As1 Ga1 Ge1 Sr2 [P21/m] / r2SCAN+rVV10 / real dielectric function ε1(633 nm) 7.9 / ε″(633 nm) 9.7
Cu1 Ga3 Sr2 Zn4 [P-4m2] / DFT (r2SCAN) / real dielectric function ε1(633 nm) -5.0 / ε″(633 nm) 18